First-principles data

According to r2SCAN, a neutral Si-on-Ir antisite in SrIr$_2$Si$_2$ in #139 (45-atom supercell) has a near-Fermi-level density of states (DOS, window half-width ≈ 0.4 eV) of 0.311 states/eV per atom.
At the PET-OMat-S (machine-learned potential) level, a neutral Al-on-Mg antisite (next to 1 Al, 1 Cu and 10 Mg) in Mg14CuAl in P-6m2 (48-atom cell, from the pure elements) shows a formation enthalpy of 0.08 eV.
At the LDA level, a sheet of ScTaO4 in P2/m (3 layers) shows an ionisation energy of 8.33 eV.
At the MS-B86bl level, CoCrP$_2$ in #11 shows a calculated bandgap of 0.00 eV.
At the vdW-DF2 level, a (010)-oriented surface of Ba$_2$CN$_2$I$_2$ in #12 (4.7 Å thin film) shows an ionisation energy of 5.55 eV.
At the TM level, the (110) surface of SnSeTe in C2/m (3.8 Å film) (remark: doubtful: it includes the strain energy of another functional's geometry) shows a surface energy per unit area of 0.14 J/m2.
According to HSE06, a free-standing 2D crystal of Ge$_2$SnF$_8$ in #12 (1-layer-thick film) (remark: doubtful: it includes the strain energy of another functional's geometry) has an E$_f$ of -2.30 eV atom⁻¹.
According to rev-vdW-DF2, the (010) surface of GaAlN2 in Cm (6.3 Å film) has an EA of 3.74 eV.
According to r2SCAN, M-type GdTaO4 in C2/c has a highest spin magnetic moment among all atomic sites of 6.931 Bohr magnetons.
At the r2SCAN+SOC level, BaCu$_4$P$_2$ in #12 shows a near-Fermi-level density of states (DOS, window half-width ≈ 0.4 eV) of 0.341 states/eV per atom.
At the r2SCAN level, a (100)-oriented surface of Hf$_2$Ni in #140 (9.5 Å thin film) shows a workfunction of 3.17 eV.
At the HSE06 level, Eu2SO6 in C2/c shows a highest spin magnetic moment among all atomic sites of 5.953 Bohr magnetons.
According to HSEsol, La$_2$PoTe in #123 has a calculated bandgap of 0.00 eV.
At the r2SCAN+D3(BJ)-ATM level, S substituting for O (next to 1 Nb and 2 V) in VNbO4 in I-4m2 (1 in 20) (remark: doubtful: the average over energy may be far from the value at the Fermi level itself, and can even change the other way) shows a near-Fermi-level density of states (DOS, window half-width ≈ 0.4 eV) of 0.280 states/eV per atom.
According to HLE17, SrCa$_2$O$_3$ in #164 has a calculated bandgap of 4.37 eV.
At the r2SCAN+rVV10 level, Bi substituting for Si (site 1 of 3) in Co$_6$HfZr$_2$Si$_6$ in #139 (4.17% Bi substitution) shows a near-Fermi-level density of states (DOS, window half-width ≈ 0.4 eV) of 0.510 states/eV per atom.
At the PBEsol level, Fr$_2$NaFeCl$_6$ in #225 shows a compression modulus of 23 GPa.
At the PBEsol level, a (11$\bar{2}$0)-oriented surface of Y$_2$C in #164 (8.9 Å thin film) shows a near-Fermi-level density of states (DOS, window half-width ≈ 0.2 eV) of 0.848 states/eV per atom.
According to LDA, HfTe in #187 (remark: doubtful: it includes the strain energy of another functional's geometry) has an E$_f$ of -0.69 eV atom⁻¹.
At the r2SCAN+rVV10 level, a neutral O vacancy (4-fold site) in ScNiAlO$_4$ in #74 (28-atom host supercell, chemical potentials taken from the elemental phases) (remark: not the ground state) shows a formation enthalpy of 6.55 eV.
At the PBEsol level, Ca substituting for Ti in TiCu$_2$Al in #225 (site fraction 1/8) shows a substitutional energy of 0.72 eV.
At the r2SCAN+D3(BJ) level, a (110)-oriented surface of CaNbRh$_2$ in #123 (8.9 Å thin film) shows a near-Fermi-level density of states (DOS, window half-width ≈ 0.2 eV) of 0.729 states/eV per atom.
At the r2SCAN level, I substituting for Te (site 2 of 8) in Hg5Zn3Te8 in P1 (1 in 16) shows a lattice constant a of 4.525 Å, a lattice parameter b of 10.23 Å, a cell parameter along the c axis of 12.07 Å, an avg. dopant–NN distance (4 neighbors) of 3.156 Å and a per-atom volume change ΔV/V$_0$ of 1.902 %.
At the PBEsol level, Co$_4$Zn in #87 shows a near-Fermi-level density of states (DOS, window half-width ≈ 0.2 eV) of 1.131 states/eV per atom, a spin polarization near E$_F$ of -66.11 % and a highest spin magnetic moment among all atomic sites of 1.539 Bohr magnetons.